DFT results

triuranium octaoxide (U₃O₈) in No. 65, +1.5% biaxial strain in the (010) plane
functional: PBEsol
net magnetic moment μ: 0.2 μ_B/atom

CaYIr₂Ga in No. 44
functional: PBEsol
V/N: 20 Å³ per atom